DFT results

| crystal | space group | system | theory | result |
|---|---|---|---|---|
| NaAl3P2Se2 | P-4m2 | temperature: 300, doping: 20 | a relaxation time of 10 fs in r2SCAN with spin-orbit coupling | peak power factor with electrons at 300 K for 10 fs 4.4 μW/(cm K²); peak power factor with holes at 300 K for 10 fs 35.6 μW/(cm K²) |
| cubic Ca2Sn | Fm-3m | temperature: 300, doping: 20 | a relaxation time of 10 fs in r2SCAN with spin-orbit coupling | peak power factor with electrons at 300 K for 10 fs 7.8 μW/(cm K²); peak power factor with holes at 300 K for 10 fs 27.4 μW/(cm K²) |
| K2CuAlP2 | P42/m | temperature: 300, doping: 20 | a relaxation time of 10 fs in r2SCAN | peak power factor with electrons at 300 K for 10 fs 9.3 μW/(cm K²); peak power factor with holes at 300 K for 10 fs 17.8 μW/(cm K²) |
| Heusler Ru$_{2}$TiSn | Fm$\bar{3}$m | temperature: 300, doping: 20 | a relaxation time of 10 fs in r2SCAN with spin-orbit coupling | peak power factor with electrons at 300 K for 10 fs 48.5 μW/(cm K²); peak power factor with holes at 300 K for 10 fs 6.6 μW/(cm K²) |
| Cs$_{2}$MgGe$_{4}$ | F$\bar{4}$3m | temperature: 300, doping: 20 | a relaxation time of 10 fs in r2SCAN with spin-orbit coupling | peak power factor with electrons at 300 K for 10 fs 7.6 μW/(cm K²); peak power factor with holes at 300 K for 10 fs 32.2 μW/(cm K²) |
| AgPaSe$_{3}$ | Cmcm | temperature: 300, doping: 20 | a relaxation time of 10 fs in r2SCAN with spin-orbit coupling | peak power factor with electrons at 300 K for 10 fs 6.0 μW/(cm K²); peak power factor with holes at 300 K for 10 fs 4.0 μW/(cm K²) |
| LiZrIrSn | F$\bar{4}$3m | temperature: 300, doping: 20 | a relaxation time of 10 fs in r2SCAN with spin-orbit coupling | peak power factor with electrons at 300 K for 10 fs 31.5 μW/(cm K²); peak power factor with holes at 300 K for 10 fs 28.3 μW/(cm K²) |
| chalcopyrite CuGaSe$_{2}$ | I$\bar{4}$2d | temperature: 300, doping: 20 | r2SCAN with spin-orbit coupling | peak power factor with electrons at 300 K for 10 fs 1.1 μW/(cm K²); peak power factor with electrons at 300 K for 10 fs along the best axis 1.1 μW/(cm K²); conductivity mass with 10²⁰ holes per cm³ at 300 K 0.80 mₑ; peak power factor with holes at 300 K for 10 fs 10.5 μW/(cm K²); peak power factor with holes at 300 K for 10 fs along the best axis 11.5 μW/(cm K²) |
| Ca$_{2}$Pb | Fm$\bar{3}$m | temperature: 300, doping: 20 | a relaxation time of 10 fs in r2SCAN with spin-orbit coupling | peak power factor with electrons at 300 K for 10 fs 7.5 μW/(cm K²); peak power factor with holes at 300 K for 10 fs 19.2 μW/(cm K²) |